Computed values

Q: What does hybrid DFT (HSE06) give for a (11-20) slab of GaAl4AsSb4 in R3m (4.3 Å film)?
A: The IP is 5.62 eV.

Task: estimate the HSE12 result for a (010) slab of PbCd2Se3 in C2/c (18.5 Å film).
Answer: IP 5.03 eV

Task: estimate the rVV10 result for a sheet of Mo2SeTe3 in P2/m (2 layers).
Answer: IP 5.19 eV

Task: estimate the DFT (PBEsol) result for the (11-20) surface of Mg2SeTe in R-3m (12.1 Å film).
Answer: IP 4.85 eV

Task: estimate the DFT (r2SCAN) result for a (11-20) slab of AgGaTe2 in R3m (8.9 Å film).
Answer: IP 5.23 eV

Q: What does DFT-LDA give for a sheet of HfSSe in P21/m (1 layer)?
A: The IP is 5.95 eV.

Q: What does HISS+SOC give for a (010) slab of Sn2Ge3Se4Te in Cm (8.2 Å film)?
A: The IP is 5.05 eV.

Q: What does PBE0@PBE give for a (10-10) slab of wurtzite CdTe (7.9 Å film)?
A: The IP is 6.14 eV.
When CdTe (F-43m) is measured, the ionisation energy is 5.9 eV (photoemission threshold).

Task: estimate the hybrid DFT (HSE06) result for the (111) surface of Ca2RuH6 in Fm-3m (16.4 Å film).
Answer: IP 4.77 eV

Task: estimate the EV93 result for a (010) slab of MgLa2PtO6 in P21/c (8.5 Å film).
Answer: IP 4.50 eV

Task: estimate the r²SCAN+D3(BJ) result for a (100) slab of K2CdGeSe4 in I-42m (11.9 Å film).
Answer: IP 5.90 eV

Task: estimate the DFT (r2SCAN) result for a (11-20) slab of LiBaBi in P63/mmc (5.0 Å film).
Answer: IP 2.83 eV